Simulation summary

slab model of the orthorhombic Pca21 Hf0.5Zr0.5O2 (001) surface (free-standing, 6 cation layers), polar along c, alternating Hf/Zr cation planes, 26 Å² surface cell with 2 NH3 added per face, faces named after the polarization direction as cut; one-shot HSE06 on r2SCAN+rVV10 orbitals and geometries (remark: not checked against measurements; the film left that phase as it relaxed, and what it became depends on the search); surface excess energy per unit area relative to the parent crystal and gaseous NH3 at 0 K, averaged over both sides: 0.550 J/m²; ΔE vs. bulk m-phase (P21/c) and free NH3 at 0 K: 217.9 meV per cation
a free-standing (101) film of 8 cation layers cut from polar orthorhombic (Pca21) ZrO2, polar axis c, with 5 H2O taken up on each face per 37 Å² cell; one-shot HSE06 on r2SCAN+rVV10 orbitals and geometries (remark: not checked against measurements; includes the effect of the field from its faces' net charge; it may have no barrier to the lower form; only metastable); surface excess energy per unit area relative to the parent crystal and gaseous H2O at 0 K, averaged over both sides: -0.458 J/m²; ΔE vs. bulk m-phase (P21/c) and free H2O at 0 K: -70.1 meV per cation